According to r²SCAN+rVV10, NpIClF (space group R3m) has a shortest Np–F bond length of 2.41 Å, a shortest Np–Cl bond length of 2.94 Å and a shortest I–F bond length of 3.28 Å.

At the r²SCAN level, Cu₆Ag (space group No. 139) shows an elastic stiffness constant C11 of 218 GPa, an elastic stiffness constant C12 of 95.3 GPa, an elastic stiffness constant C13 of 140 GPa, an elastic stiffness constant C33 of 164 GPa, an elastic stiffness constant C44 of 80.5 GPa and an elastic stiffness constant C66 of 41.1 GPa.

According to r²SCAN, V₄Mn₅Zn (space group No. 123) has an ωp of 3.22 eV, a Fermi velocity vF (rms) of 3.41 ×10⁵ m/s, a resistivity–mean free path product (ρλ) of 21.3 ×10⁻¹⁶ Ω m², a minimum plasma frequency of 0.16 eV, a ħω_p (max) of 3.94 eV and a product of bulk resistivity and mean free path (ρ0λ) along the optimal axis of 14.2 ×10⁻¹⁶ Ω m².

According to r²SCAN+U, RbCeCu₂F₈ (space group No. 97) has an absolute difference between majority- and minority-spin VBM energies of 2.11 eV and a spin splitting between the conduction band edges of 2.42 eV.

At the r²SCAN level, Na2Mn2TiS6 (space group C2/m) shows a DOS effective mass md* of the conduction band of 6.4 mₑ, an effective density of states at the conduction band edge at 300 K of 4.1e+20 per cm³, a spacing of the two lowest conduction bands in the spin channel of the CBM of 0.15 eV, a hole effective mass mp* of 2.9 mₑ, a mh* (DOS) of 6.1 mₑ and a NV (300 K) of 3.8e+20 per cm³.

According to r²SCAN+rVV10, Sr₂RhIr (space group No. 8) has an E_form of -0.20 eV/atom.

According to r²SCAN, Mg₂PtAl₃ (space group No. 194) has an ε2^inter(0.5 eV) of 53, an ε2^inter(0.75 eV) of 39, an ε2^inter(1 eV) of 32, an ε2^inter(1.25 eV) of 31, an ε2^inter(1.5 eV) of 30 and an ε2^inter(2 eV) of 31.

According to r²SCAN, Y₂Ge₂O₇ (space group No. 12) has an electric field gradient (EFG) Vzz at yttrium nuclei of 8.17 ×10²¹ V/m², an EFG asymmetry parameter η at the Y site of 0.82, an electric field gradient (EFG) Vzz at germanium nuclei of 6.17 ×10²¹ V/m², an EFG asymmetry parameter η at the Ge site of 0.23, a magnitude of the Ge quadrupole coupling constant of 29.2 MHz and a Ge NQR frequency ν_NQR (highest line) of 4.85 MHz.

At the r²SCAN level, MoPt₆In (space group No. 123) shows a L* value of 84, a CIELAB red-green coordinate a* of -2, a CIE b* of 0.00 and a chroma (C*ab) of 2.

According to r²SCAN, FePd₅Se (space group No. 123) has an ωp of 2.54 eV, a Fermi velocity vF (rms) of 2.56 ×10⁵ m/s, a resistivity–mean free path product (ρλ) of 22.2 ×10⁻¹⁶ Ω m², a minimum plasma frequency of 2.23 eV, a ħω_p (max) of 2.68 eV and a product of bulk resistivity and mean free path (ρ0λ) along the optimal axis of 19.2 ×10⁻¹⁶ Ω m².

According to r²SCAN, Nd₅Si₃C (space group No. 193) has an unscreened Drude plasma energy of 1.64 eV, a smallest principal value of unscreened ħω_p of 1.00 eV, an energy of the lowest plasmon mode of 13.70 eV, a solar absorptance αs (opaque) of 54 %, a light transmittance τv of a 10 nm layer of 30 % and a hyperbolic bandwidth of 0.00 eV.

According to r²SCAN, PdPt4Sb2 (space group P4/mmm) has a shear modulus of 45.4 GPa, a Young modulus of 126 GPa, a Poisson's ratio of 0.38, a calculated density of 15.1 g/cc, an incompressibility K of 180 GPa and a universal anisotropy factor AU of 1.3.

According to r²SCAN, Y₃Ag₂ (space group No. 55) has an atomic volume of 26.3 Å³ per atom.

At the r²SCAN+rVV10 level, Ra₂AsCl (space group No. 166) shows an ab-plane effective electron mass of 0.49 mₑ and an electron mass parallel to the c-axis of 0.45 mₑ.

According to r²SCAN, CsCrTe2O8 (space group P-3) has an E_form of -1.36 eV/atom.

According to r²SCAN, Mg3TiPt4 (space group P4/mmm) has a calculated band gap of 0.00 eV.

At the r²SCAN level, Mn3CoRu2As3 (space group Amm2) shows a magnitude of the Ru quadrupole coupling constant of 10.1 MHz and a Ru NQR frequency ν_NQR (highest line) of 3.03 MHz.

At the r²SCAN level, LaYRhCu (space group Amm2) (remark: metallic, and in good metals electrons carry most of the heat) shows a Pugh's ductility index (B/G) of 3.57, a speed of sound (longitudinal) of 3.73 km s⁻¹, a shear-wave speed cs of 1.68 km s⁻¹, a vm of 1.90 km s⁻¹, a Debye temperature of 199 K and a lower limit of lattice thermal conductivity of 0.49 W/m·K.

According to r²SCAN, Sr2CaPt4Ge3 (space group P-4m2) has a magnitude of the Ca quadrupole coupling constant of 2.68 MHz and a Ca NQR frequency ν_NQR (highest line) of 0.575 MHz.

According to r²SCAN, Eu₂RhSbO₇ (space group No. 74) has a DOS at the Fermi level (SOC included) of 0.61 per eV per atom.

According to r²SCAN, K₄ReO₅ (space group No. 79) has a K 3p PDOS per atom integrated over occupied states of 5.9, an occupied K 3p band centre relative to the VBM of -15.08 eV, a Re 5d PDOS per atom integrated over occupied states of 4.1, an occupied Re 5d band centre relative to the VBM of -6.48 eV, an O 2p PDOS per atom integrated over occupied states of 5.0 and an occupied O 2p band centre relative to the VBM of -4.65 eV.

According to r²SCAN+U+rVV10 shifted to the HSE06 gap, Sr2CrBr6 (space group P21/c) has a long-wavelength index of refraction of 1.85, a clamped-ion dielectric permittivity ε(∞) of 3.42, a refractive index n (λ = 589 nm) of 1.89, a Δn(λ → ∞) of 0.024, an optical anisotropy Δn (589 nm) of 0.029 and an Abbe number Vd of 31.

At the r²SCAN+rVV10 level, La₆Ge₂SiTe₃ (space group No. 12) shows an E_form of -1.45 eV/atom.

At the r²SCAN level, Sr₂ZnInO₅ (space group No. 36) shows an absolute difference between majority- and minority-spin VBM energies of 0.17 eV and a spin splitting between the conduction band edges of 2.37 eV.

At the r²SCAN+rVV10 level, C₆H₃ONCl₄ (space group No. 2) shows an average Bader charge of C of 0.41 e, an average Bader charge of H of 0.26 e, an average Bader charge of O of -1.19 e, an average Bader charge of N of -1.33 e and an average Bader charge of Cl of -0.18 e.

At the HSE level, PtSiS (space group No. 61) shows a calculated Eg (direct) of 2.02 eV, a calculated Eg^SOC of 1.85 eV and a calculated lowest direct energy gap with spin–orbit effects of 2.05 eV.

According to r²SCAN, scheelite-type AgIO₄ has an elastic stiffness constant C16 of -2.7 GPa.

According to r²SCAN, LiPF₆ (space group No. 148) has an electric field gradient (EFG) Vzz at lithium nuclei of -0.015 ×10²¹ V/m², an EFG asymmetry parameter η at the Li site of 0.00, a magnitude of the Li quadrupole coupling constant of 0.015 MHz, a Li NQR frequency ν_NQR (highest line) of 0.007 MHz, an electric field gradient (EFG) Vzz at phosphorus nuclei of -0.067 ×10²¹ V/m² and an EFG asymmetry parameter η at the P site of 0.00.

At the HSE level, Cs2WBr4Cl2 (space group C2/m) shows a magnitude of the largest W magnetic moment within atomic spheres of 1.21 μB.

According to r²SCAN, Sc₃FeGa₃Sn₂ (space group No. 189) has a mean atoms-in-molecules (AIM) basin volume for Sc of 12.3 Å3, a mean atoms-in-molecules (AIM) basin volume for Fe of 16.6 Å3, a mean atoms-in-molecules (AIM) basin volume for Ga of 18.8 Å3 and a mean atoms-in-molecules (AIM) basin volume for Sn of 31.7 Å3.

According to r²SCAN, Zr2NiPtCu2In2 (space group P-4m2) has a PDOS(EF) of zirconium 4d orbitals per eV per atom of Zr of 0.67, a PDOS(EF) of nickel 3d orbitals per eV per atom of Ni of 0.34, a PDOS(EF) of platinum 5d orbitals per eV per atom of Pt of 0.18, a PDOS(EF) of copper 3d orbitals per eV per atom of Cu of 0.13, a PDOS(EF) of indium 5s orbitals per eV per atom of In of 0.010 and a PDOS(EF) of indium 5p orbitals per eV per atom of In of 0.22.

According to r²SCAN+U+rVV10, V2Te2O7F2 (space group P-1) has an absolute difference between majority- and minority-spin VBM energies of 1.36 eV and a spin splitting between the conduction band edges of 0.50 eV.